Q: What does r2SCAN+rVV10 give for BaCuSe3Y(010) surface in Cmcm (half a plane of Ba termination above half a plane of Ba and 2 Se, from the bulk band edges)?
A: The ionization potential is 2.23 eV.

Task: estimate the hybrid DFT (HSE06) result for As2K3S8Sm(010) surface in C2/c (K2S2 (out of K3S2) termination above 2 As, from the bulk band edges) (remark: 4f levels left out).
Answer: ionization potential 5.21 eV

Q: What does r2SCAN+U give for iron vanadate-II(001) surface (half a plane of Fe termination above O, from the bulk band edges)?
A: The ionization potential is 7.46 eV.

Q: What does hybrid DFT (HSE06) give for PZT 25/75(100) surface in I4mm (half a plane of Pb4O4 termination above ZrTi3O8, from the bulk band edges)?
A: The ionization potential is 5.72 eV.

Task: estimate the DFT (r2SCAN) result for the (001) surface of CaCuCrS3 in P21/m (ending in S over S and Cr, from the bulk band edges).
Answer: ionization potential 5.15 eV

Q: What does hybrid DFT (HSE06) give for the (001) surface of Mg2Cd2TeSe3 in C2 (ending in half a plane of Se over Mg, from the bulk band edges)?
A: The ionization potential is 6.70 eV.

Task: estimate the DFT (r2SCAN) result for GeNaNd3S7(11-20) surface in P63 (Nd termination above S, from the bulk band edges) (remark: 4f levels left out).
Answer: ionization potential 4.77 eV

Task: estimate the r2SCAN+rVV10 result for the (010) surface of Ag2CdGeTe3Se in Cm (ending in CdGeTeSe over AgTe, from the bulk band edges).
Answer: ionization potential 5.23 eV